RPBE at r²SCAN's lattice run on AlN (aluminum nitride), germanium replacing aluminum next to oxygen replacing nitrogen (Ge_Al–O_N), charge -2, Cs symmetry finished: average O–Al bond length (3 bonds of the defect O, 72-site supercell, single k-point) = 1.812 Å